DFT results

Compound & Space group & Case & Theory & net μ$_{spin}$ per cell [μB] & Largest local magnetic moment (spin contribution) [μB] \\
\hline
double perovskite Sr$_2$NiMoO$_6$ & I4/m & copper incorporated on the nickel sublattice (CuNi), 1 in every 4 substituted & DFT-r2SCAN & 7 & 1.661 \\